Simulation summary

RPBE//r2SCAN+rVV10 run on bare (0001) face of cobalt, reaction Co(CO)3(NO) → O* + C3CoNO3*, 0.84 nm² surface unit cell (remark: not checked against measurements) finished: reaction energy from the separated reactants to the adsorbed products, with the surface annealed = -2.24 eV